First-principles data

| crystal | case | theory | remark | result |
|---|---|---|---|---|
| bare Ru(0001) | Cl atom (bonded to 3 Ru of the surface; one of 2 alike) of reacted Cl2 (split into 2 × Cl (on Ru)), coverage 0.99 per nm² | r²SCAN ΔSCF on r²SCAN+rVV10 geometries | other products may be lower | binding energy of the Cl 2p3/2 photoemission line (zero at the Fermi level, calibrated using one measured line) 198.84 eV |
| Ir4 cluster adsorbed on clean GaN(10-10) | no chemical reaction with the support | HSE06+D3(BJ)//r²SCAN+rVV10 | the same calculation in r2SCAN+rVV10 missed its lab check; a larger cell may hold a lower, longer shape; the flat form isn't level | energy of the heaped or upright form less the flat-lying form 0.53 eV |
| amorphous Si3N4 with 4.3 NH2 and 4.3 NH per nm² | reaction N-H* + SiH2I2 → N-SiH2I* + HI, 1.16 nm² cell, gas at 10 Pa | transition-state theory on HSE06-D3(BJ)//r²SCAN+rVV10 | r2SCAN+rVV10 missed its lab check on sticking probabilities; its edge-sharing tetrahedra may be unusually reactive; one patch of a glass that a learned potential made; the adsorbed by-product has given its proton to another atom; the adsorbed molecule has a nearly broken bond; the slab has a lower form | log10 of the net turnover frequency in s⁻¹ at 150 °C, neglecting competing reactions 4.2; log10 of the net turnover frequency in s⁻¹ at 250 °C, neglecting competing reactions 4.1; log10 of the net turnover frequency in s⁻¹ at 350 °C, neglecting competing reactions 3.9; log10 of the net turnover frequency in s⁻¹ at 450 °C, neglecting competing reactions 3.4 |
| the gas-phase ion-pair formation e⁻ + CClBrI2 → CClBrI⁺ + I⁻ + e⁻ | - | CCSD(T)//ωB97X-D3(BJ) | not checked against measurements | 0 K thermochemical threshold energy 6.42 eV |
| CH3Cl* → CH3* + Cl* on N/Ti-terminated TiN(100) | - | harmonic transition-state theory on rev-vdW-DF2 | this method missed its lab check on barriers; a structure isn't fully relaxed | decadic logarithm of the forward rate coefficient in s⁻¹ at 200 °C 10.1; decadic logarithm of the forward rate coefficient in s⁻¹ at 300 °C 10.8; decadic logarithm of the forward rate coefficient in s⁻¹ at 400 °C 11.3; common logarithm of the rate constant of the back reaction in s⁻¹ per site, at 300 °C and unit coverages -2.5; log₁₀ of the surface reaction probability per collision from the gas phase at 300 °C -0.7 |
| calcium- and tantalum-codoped wurtzite AlN, with 16.7% and 8.33% of cation sites occupied, respectively | σ = 0, monodomain, single SQS configuration, Al36Ca8Ta4N48 | DFT (PBEsol) | the same calculation in r2SCAN+rVV10 missed its lab check | d33 12.4 pm/V; d31 -4.9 pm/V; d15 -5.2 pm/V; d33,f (clamped film, along c) 7.65 pm/V |
| individual Mo adatom on the (2×1) reconstruction of Si(100) with all dimer atoms singly Cl-terminated | reacted surface configurations included | HSE06+D3(BJ)//r²SCAN+rVV10 | the same calculation in r2SCAN+rVV10 missed its lab check; an atom lies within the surface; it reacts with the surface, and a lower structure may well be missing | energy gain on adsorption of an isolated atom, E(slab) + E(free atom) − E(adatom/slab) 3.05 eV |
| decomposition of surface-bound Al(CH3O)Cl2 to surface-bound AlCl2 and CH3O on aluminum-terminated Al3Ta(110) | - | r²SCAN+rVV10//rev-vdW-DF2 | this method puts whole depositions too far uphill | ΔE_rxn (species adsorbed separately) 0.89 eV |
| monoclinic HfO2 | Ti_{Hf} defect, charge -2, spin 1, about C1 symmetry, nucleus: Ti with 7 O at 2.14 to 2.34 Å, part of the defect and with the most spin | PBEsol on HSE06 geometries | - | site spin magnetisation (Voronoi-cell integration) 1.375 electrons |
| SiHF3 adsorbed on the Si/Ti-terminated Ti5Si3(0001) surface | - | r²SCAN+rVV10//rev-vdW-DF2 | the same calculation in rev-vdW-DF2 missed its lab check on binding energies; run without spin, with rev-vdW-DF2's change with spin added; the program warned about an electronic state | adsorption Gibbs free energy ΔG_ads(T, p) at T = 200 °C and p = 10 Pa, harmonic approximation -0.83 eV; adsorption Gibbs free energy ΔG_ads(T, p) at T = 300 °C and p = 10 Pa, harmonic approximation -0.56 eV; adsorption Gibbs free energy ΔG_ads(T, p) at T = 400 °C and p = 10 Pa, harmonic approximation -0.31 eV |
| SiF3CH3 adsorbed on Mo/Si-terminated tetragonal MoSi2(110) | - | rev-vdW-DF2 | this method missed its lab check on binding energies | adsorption Gibbs free energy ΔG_ads(T, p) at T = 200 °C and p = 10 Pa, harmonic approximation 0.76 eV; adsorption Gibbs free energy ΔG_ads(T, p) at T = 300 °C and p = 10 Pa, harmonic approximation 0.99 eV; adsorption Gibbs free energy ΔG_ads(T, p) at T = 400 °C and p = 10 Pa, harmonic approximation 1.21 eV |
| low-density non-crystalline InGaZnO4 (mass density 5.53 g/cm³) | O atom (neighbours In at 2.09 Å (which has 5 O), In at 2.21 Å (6 O), In at 2.22 Å (6 O), In at 2.45 Å (6 O)), no defects, quench #2, broadening = 1 eV, energy calibrated to expt. ZnO peak | r²SCAN with a full core hole | not checked against measurements; a learned potential made the glass | O K-edge absorption intensity at the top of peak 1 of 3 (as a cross section) 0.99 Mb; X-ray absorption cross-section σ at the 2nd of 3 O K-edge peaks 0.81 Mb; O K-edge XANES peak cross-section (peak 3 of 3) 0.36 Mb |